{"compound": "O replacing one Se atom in isolated 1L puckered SnSe", "method": "dielectric-dependent range-separated hybrid r2SCAN", "remark": "an unsure charge correction; a charge is only barely stable; such values missed their lab check", "ε(2+/0) − E_v [eV]": 0.03, "E_c − ε(2+/0) [eV]": 2.16, "CTL (+2/0) w.r.t. vacuum [eV]": -5.05}
{"compound": "single Al adatom on a freestanding 1T-ZrS2 monolayer", "method": "r2SCAN+rVV10", "remark": "a shallow level, mostly set by the cell's size; depends on the cell's size; such values missed their lab check", "ε(+/0) − E_v [eV]": 1.32, "E_c − ε(+/0) [eV]": 0.22, "CTL (+1/0) w.r.t. vacuum [eV]": -5.48}
{"compound": "α-Ga2O3", "space_group": "R-3c", "system": "N_O defect", "measured": "Ga2O3 (β, C2/m): defect level above the valence band 0.165 eV (film, for N, acceptor)", "method": "DD-RSH-CAM", "remark": "the host's gap may be too wide; this method missed its lab check", "ε(0/-) − E_v [eV]": 3.26, "E_c − ε(0/-) [eV]": 2.64}
{"compound": "monoclinic HfO2", "system": "Br_O defect, on the O site with 3 Hf neighbours at a mean 2.08 Å, net spin 1 μB at charge 0 and 0 μB at charge -1", "method": "r2SCAN", "remark": "one charge would lose its carrier to a band; this method missed its lab check", "ε(0/-) − E_v [eV]": 4.61, "E_c − ε(0/-) [eV]": -0.03}